Crystal & System & Theory & Remark & Transition level above valence band of In0.5Ga0.5As (+1/-1) [eV] \\
\hline
As dangling bond (backed by one Al, one Ga and one In) with added O near the interface of Al2O3 on As-terminated In0.5Ga0.5As(001) & depth 0.8 Å in In0.5Ga0.5As from interface 2, between its lower As-terminated (001) face and Al2O3 & r²SCAN & one site in one model; a lower structure may be missing; the passivant also bonds to other atoms; the same calculation in HSE06 missed its lab check & 0.17 \\